{"formula": "orthorhombic titanium palladium germanide (TiPdGe)", "sg": "Pnma, No. 62", "xc": "PET-OMAD-S (machine-learned potential)", "VRH shear modulus G [GPa]": 71.52, "E_VRH [GPa]": 186.3, "νH": 0.303, "aggregate compressional wave velocity VP [km/s]": 5.522, "transverse wave speed cT in a polycrystalline solid [km/s]": 2.938, "Debye temperature ΘD from the average sound velocity [K]": 394.9}
{"formula": "tetragonal ZnSiN2 (zinc silicon nitride)", "sg": "I-42d, No. 122", "xc": "PET-OMAD-S (machine-learned potential)", "VRH shear modulus G [GPa]": 111.0, "E_VRH [GPa]": 281.5, "elastic stiffness coefficient c11 [GPa]": 298.0, "elastic stiffness coefficient c12 [GPa]": 149.1, "elastic stiffness coefficient c13 [GPa]": 160.4, "elastic stiffness coefficient c33 [GPa]": 282.7}
{"formula": "monoclinic sodium indium zirconium selenide (NaInZrSe3)", "sg": "P2_1/m, No. 11", "xc": "PET-OMat-S (machine-learned potential)", "VRH shear modulus G [GPa]": 16.31, "E_VRH [GPa]": 39.89, "νH": 0.223, "aggregate compressional wave velocity VP [km/s]": 3.056, "transverse wave speed cT in a polycrystalline solid [km/s]": 1.825, "Debye temperature ΘD from the average sound velocity [K]": 202.1}
{"formula": "orthorhombic intermetallic NbRu5", "sg": "Cmmm, No. 65", "xc": "SevenNet-l3i5 (machine-learned potential)", "VRH shear modulus G [GPa]": 56.08, "E_VRH [GPa]": 157.6, "maximum phonon frequency at Γ (simulation cell) [cm-1]": 198.1, "νH": 0.405, "aggregate compressional wave velocity VP [km/s]": 5.598, "transverse wave speed cT in a polycrystalline solid [km/s]": 2.233}